DFT results

Pd6Sc3Lu2Y in Immm was studied in HISS, where its computed band gap equals 0.00 eV. Sn2GaNiO6 in R3 was studied in r²SCAN, where its density equals 6.709 g/cm³, its mean distance to the nearest neighbour equals 2.031 Å, its lattice constant a equals 5.285 Å, its lattice constant c equals 14.18 Å and its mean distance from the Sn site to its 6 nearest neighbours equals 2.136 Å.